According to r²SCAN on HSE06 geometries, Zr at the Al position next to O at the N position in Al1 N1 (charge 0, spin 1, about Cs symmetry, nucleus: Al with 4 N at 1.85 to 1.90 Å, 3.33 Å from the atom with the most spin) (remark: the ground state is unsure; the isotropic part lacks core polarization) has a ²⁷Al Fermi contact coupling A_iso of 5.47 MHz and a ²⁷Al anisotropic hyperfine constant b (A∥ = a + 2b) of 0.36 MHz.